Computed values

Calculations on ordered Mo0.5W0.5N2 in Pmm2 with PBEsol+DMFT yield a highest long-lived on-site d-electron moment in the paramagnetic (PM) phase of 0.000 Bohr magnetons and a max. d-shell μ_inst of 1.657 Bohr magnetons. Calculations on Ga3Al2BAs6 in P3m1 with CAM-B3LYP yield a theoretical bandgap energy of 3.33 eV. With BEEF-vdW, we obtain for PbCdSn2Se4 in P2/m an arithmetic mean of the Voigt and Reuss shear moduli of 22.37 GPa, a VRH Young's modulus of 57.80 GPa, a Voigt-Reuss-Hill Poisson ratio ν_VRH of 0.292, a longitudinal sound velocity vl (polycrystalline) of 3.447 km/s, a vt (polycrystal) of 1.868 km/s and a Debye temperature ΘD from the average sound velocity of 203.7 K. With SevenNet-0 (machine-learned potential), we obtain for Ga2SiO5 in Pnnm an E_f of -2.23 eV per atom. With r2SCAN meta-GGA, we obtain for ordered AlP0.4As0.6 in Cm (at 6 GPa) an average volume per atom of 20.5 Å³ per atom. Calculations on CaSn2S3 in I4/mmm (+1.5% uniaxial strain along [100]) with r2SCAN meta-GGA yield a theoretical bandgap energy of 0.20 eV. With DFT-LDA, we obtain for MgCd2HgS4 in Pm (-1.2% uniaxial strain along [001]) a strain energy of 0.418 meV/atom and a uniaxial stress (tension positive) of -0.565 GPa. Calculations on Hf2TiO6 in C2/m with BLYP yield an electron effective mass of 1.83 m₀.